Computed values

| Compound | Space group | Method | Result |
|---|---|---|---|
| Cs2 Cu2 Ge1 O4 | Fddd, #70 | r2SCAN+U | volume 24 Å³/atom |
| O1 S1 Sc2 (0001) | P63/mmc, #194 | r2SCAN+rVV10 | surface energy 1.2 J/m2 |